LaIn$_{2}$Pb in P4/mmm by r²SCAN => first-neighbor distance r(In–In) 3.37 Å, shortest La–Pb bond length 3.37 Å
Sr$_{3}$IrC$_{4}$ in C2/m by r²SCAN => first-neighbor distance r(C–C) 1.29 Å, shortest Ir–C bond length 1.96 Å, shortest Sr–C bond length 2.72 Å
CeFeSiN in P4/nmm by r²SCAN => shortest Si–N bond length 1.78 Å, shortest Fe–Si bond length 2.33 Å, shortest Ce–N bond length 2.41 Å
Ni4Ag2Si7 in C2/m by r²SCAN => shortest Ni–Si bond length 2.26 Å, shortest Ag–Si bond length 2.57 Å